First-principles data

With PET-OMat-S (machine-learned potential), we obtain for a tetragonal Nb2RuPt(110) slab (No. 123) (film 8.1 angstroms in thickness) a specific surface energy of 2.15 J/m^2.